compound  symmetry  method  color coordinate L*  CIELAB a* (+ red, − green)  CIELAB b*  C* (CIELAB color)
Ba₄Pt₃  I4̄3d  r2SCAN  63  -16  -2  16
Ca4SbAs2  I-42d  r2SCAN+rVV10  58  -5  -15  16